DFT results

Within HSEsol, the (010) surface of Sc3AlN4 (C2/m) (7.7 Å film) is found to have a computed direct band gap of 1.605 eV.